Computed values

Within HSE06, an O vacancy with added OH near the interface of SiO2 on Si0.75Ge0.25(001) strained to Si (0.3 Å into the Si0.75Ge0.25 from interface 1) (remark: one site in one model; shallow levels aren't counted; a lower structure may be missing) is found to have a stable charge state across the Si0.75Ge0.25 band gap of 1 e.